First-principles data

1. Mg2NiCl6 (#12): r2SCAN+U+rVV10 enthalpy of formation -1.8 eV atom⁻¹
2. HfCuGa2 (#63): r²SCAN shortest Cu–Ga bond length 2.51 Å, shortest Hf–Ga bond length 2.81 Å
3. NaY2BiO6 (R3): r2SCAN shifted to the HSE06 gap long-wavelength refractive index 1.96, optical dielectric constant 3.85, index of refraction at 589 nm 2.03, long-wavelength refractive-index anisotropy 0.036, birefringence Δn at 589 nm 0.038, constringence 19
4. MnNi2Al5 (I4/mmm): r²SCAN width of the photon-energy range with hyperbolic dispersion 0.00 eV, mean interband ε″ (800–2500 nm) 29
5. C13H16N2S (P-1): r2SCAN+rVV10 modulus of rigidity 5.2 GPa, Young's modulus 13.3 GPa, Poisson ratio (ν) 0.29, mass density 1.29 g/cm^3, bulk modulus of elasticity 10.5 GPa, elastic anisotropy index Aᵁ 1.5
6. NaTlCuBr3 (#11): r2SCAN + spin-orbit coupling SOC-corrected r2SCAN band gap 2.18 eV
7. Ca3Rh2Zn3 (#63): r²SCAN width of the photon-energy range with hyperbolic dispersion 0.00 eV, mean interband ε″ (800–2500 nm) 37
8. Sr2La2MgRuO8 (P-1): r²SCAN modulus of rigidity 73.3 GPa, Young's modulus 186 GPa, Poisson ratio (ν) 0.27, mass density 6.11 g/cm^3, bulk modulus of elasticity 131 GPa, elastic anisotropy index Aᵁ 0.26
9. CrPd5Pt2 (#55): r²SCAN V/N 15 Å^3/atom
10. CuRuO4 (I41/a): r2SCAN+U+rVV10 interband ε_2 at 3 eV 7.0, interband ε_2 at 5 eV 4.0
11. ordered Hg0.5Cd0.5Po (#160): r2SCAN+rVV10 Bader volume averaged over Hg sites 32.4 Å^3, Bader volume averaged over Cd sites 27.0 Å^3, Bader volume averaged over Po sites 46.0 Å^3
12. LaPdGa3 (#63): r²SCAN width of the photon-energy range with hyperbolic dispersion 0.00 eV, mean interband ε″ (800–2500 nm) 34
13. Mg2Ag7Sn2Sb (Cmmm): r²SCAN unscreened free-electron (Drude) plasma energy 5.59 eV, minimum principal-axis bare plasma energy ħω_p,min 4.53 eV, ħω of the lowest plasmon 10.52 eV, plasmonic FOM (−Re ε/Im ε) at 633 nm 0.59, α_s (opaque sample) 30 %, visible transmittance T_vis at a film thickness of 10 nm 25 %
14. ordered Sr2.5Ca0.5Zn2 (#123): r²SCAN partial DOS of Sr 4d states at E_F per eV and Sr atom 0.85, partial DOS of Ca 3d states at E_F per eV and Ca atom 0.73, partial DOS of Zn 3d states at E_F per eV and Zn atom 0.005
15. Ta4Fe7Si6 (#229): r²SCAN main component V_zz of the EFG tensor at Ta 44.0 ×10²¹ V/m², EFG asymmetry parameter η at the Ta site 0.01, absolute value of the nuclear quadrupole coupling constant of tantalum 3371 MHz, highest ν_NQR(Ta) 722 MHz, main component V_zz of the EFG tensor at Si 1.71 ×10²¹ V/m², EFG asymmetry parameter η at the Si site 0.00
16. ZrRh3Ge2 (#194): r²SCAN number of electrons in occupied 4p states per Ge atom 2.8, band center ε_4p − E_F of occupied Ge states -4.29 eV